| compound | symmetry | system | theory | remark | result |
|---|---|---|---|---|---|
| amorphous indium zinc oxide with an atomic In:Zn ratio of 5:1 | - | O atom (bonded to 2 In and 1 Zn; 2.50 Å from the defect) at interstitial H (charge -1; as H on metal; nearest metals In at 1.8 Å, In at 1.9 Å, Zn at 2.2 Å, Zn at 3.5 Å and In at 3.5 Å) | r2SCAN | such values missed their lab check; a learned potential made the glass; usually not the lowest form at this charge | quadrupole coupling C_Q of ¹⁷O 2.98 MHz; field-gradient asymmetry η 0.80 |
| AlH(CH3)2 on Al/Rh-terminated RhAl(110) with 15.8 preadsorbed Rh atoms per nm² | - | 1.01 nm² cell | r²SCAN+rVV10//rev-vdW-DF2 | the same calculation in rev-vdW-DF2 missed its lab check on clean surfaces; a bond is so stretched that an adsorbate may be little more than its pieces; a pose with a barely broken bond is lower; an adsorbed state may be short-lived; it may split as it lands | adsorption energy (negative if bound) -3.59 eV; change in adsorption energy from the clean surface (positive if weaker) -0.88 eV |
| isolated zirconium adatom on an unsupported 2H-MoTe2 monolayer | - | - | HSE06 | the same atoms are lower as another defect; such values missed their lab check | transition level above valence band (+2/+1) 0.21 eV; transition level below conduction band (+2/+1) 1.36 eV; transition level relative to the vacuum level (+2/+1) -5.01 eV; transition level above valence band (+1/0) 0.86 eV; transition level below conduction band (+1/0) 0.71 eV; transition level relative to the vacuum level (+1/0) -4.35 eV |
| ordered GeSe0.25S0.75 | P-1 | germanium-site boron, an ordered alloy, on the 2i site with 2 S + 1 Se neighbours at a mean 2.47 Å | HSE06 | a lower state may be missing; not checked against measurements | transition level above valence band (+1/-1) 1.08 eV; transition level below conduction band (+1/-1) 0.55 eV |